DFT results

According to DFT-r2SCAN, defect chalcopyrite CdGa2S4 (No. 82) has a magnetic moment per atom of 0.0 μB/atom.
According to DFT-r2SCAN, Au1 Cs1 S2 (No. 13) has a ρ_calc of 4.89 g/cm³, a ΔE vs. competing phases of 45 meV atom⁻¹ and a cohesive energy per atom of 3.18 eV atom⁻¹.
According to DFT-PBE, Bi1 K2 Mg2 Sb1 (No. 99) has a ρ_calc of 3.78 g/cm³, a ΔE vs. competing phases of 2 meV atom⁻¹ and a cohesive energy per atom of 2.21 eV atom⁻¹.
According to DFT-PBE, Sr2InTaO6 (Fm-3m) has a magnetic moment per atom of 0.0 μB/atom.
According to r2SCAN+rVV10, Ag1 Mn1 Te2 (No. 123) has a mean atomic volume of 24 Å3/atom.
At the DFT-r2SCAN level, Pt1 Sn1 Zr1 (No. 189) shows a magnetic moment per atom of 0.0 μB/atom.
According to r2SCAN+U, F6 V1 Zr1 (No. 74) has a ρ_calc of 2.53 g/cm³.
According to r2SCAN+U, Fe6 Li3 O10 (No. 1) has an E_form of -1.8 eV atom⁻¹.
At the DFT-HSE06 level, Tl2HfCl6 (P21/c) shows a calculated minimum direct energy gap of 4.94 eV.
At the DFT-HSE06 level, Ba1 Hg2 Te4 Zn1 (No. 121) shows a calculated band gap of 0.0 eV.
At the DFT-r2SCAN level, Ca3 Sn5 (No. 11) shows a magnetic moment per atom of 0.0 μB/atom.
At the DD-RSH-CAM level, N3 Na1 Si2 (No. 36) shows a calculated smallest vertical gap relative to the band gap E_g, both from DD-RSH-CAM of 0.08 eV.
According to r2SCAN+rVV10, C1 Cl2 Sc2 (No. 166) has a mean atomic volume of 18 Å3/atom.
According to r2SCAN+U+rVV10, LiMnRuBr6 (P312) has a calculated difference between the minimum direct gap and the fundamental band gap of the freestanding monolayer of 0.12 eV, a monolayer ionization potential of 6.13 eV, a ΔE_vac across an isolated layer of 0.00 eV, a calculated E_g(monolayer) − E_g(bulk) of 0.05 eV and a net magnetic moment per unit area of a freestanding monolayer of 10.7 μB per nm².
At the DFT-r2SCAN level, Co2 Ga3 U3 (No. 63) shows a mean atomic volume of 19 Å3/atom.
At the DFT-r2SCAN level, Ca2 Ge2 Mn1 Ru1 (No. 115) shows a mean atomic volume of 20 Å3/atom.
At the a learned potential, harmonic, on a structure that the potential relaxed and DFT didn't level, Ba1 O4 Sn1 Sr1 (No. 129) shows a lowest zone-center optical phonon frequency (MLIP, imaginary shown as negative) of 58 cm^-1, a highest Γ-point phonon frequency without LO-TO splitting (machine-learning potential) of 685 cm^-1, a lowest phonon frequency at cell-doubling wavevectors from a machine-learning potential (negative if imaginary) of -50 cm^-1, an imaginary soft-mode frequency from an ML potential (most negative value, 0 if none) of -50 cm^-1 and an upper limit of the phonon spectrum predicted by an ML potential of 788 cm^-1.
At the r2SCAN+rVV10 level, Al1 Li3 S3 (No. 12) shows a magnetic moment per atom of 0.0 μB/atom.
In the lab, Cd1 Se1 (P63mc) shows a shear modulus of 15 GPa (polycrystal, 298 K) and a Young's modulus of 42 GPa. At the DFT-r2SCAN level, Cd1 Se1 (No. 225) shows a shear modulus of 34 GPa and a Young's modulus (Y) of 88 GPa.
According to DFT-r2SCAN, Cs2AuInF6 (Fm-3m) has an E_form of -2.4 eV atom⁻¹.
According to GW (G₀W₀@r2SCAN), Cs2 S3 Ti1 (No. 63) (start: r²SCAN) has a calculated band gap of 2.7 eV.
According to DFT-r2SCAN, Be2 H7 La1 (No. 12) has a magnetic moment per atom of 0.0 μB/atom.
According to DFT-r2SCAN, Lu3 Mg1 N1 (No. 221) has a shear modulus of 57.1 GPa and a Young's modulus (Y) of 141 GPa.
At the DFT-r2SCAN level, L10 MnAl shows an energy of antiparallel relative to parallel spins with identical cell and atomic positions of -71.0 meV per magnetic atom, a change in E_AFM − E_FM per 1% volume expansion of -6.81 meV per magnetic atom and a FM/AFM ratio of local magnetic moment magnitudes of 0.90.